Calculated properties

r2SCAN+rVV10 predicts that ordered GeSe0.75Te0.25 (Pm, monoclinic) has a volume of 24.9 Å³/atom.
PET-OMAD-S (machine-learned potential) gives ordered Sn0.125Si0.875C (R3m, rhombohedral) (biaxially strained by +3% in the (0001) plane) a volume of 11.6 Å³/atom.
HSEsol predicts that InScO3 (C2/m, monoclinic) (P = 5 GPa) has a calculated band gap of 4.66 eV.
r2SCAN+rVV10 predicts that an atomically thin sheet of germanium monoselenide (biaxially strained in plane by +3%) has an electron affinity of 3.51 eV.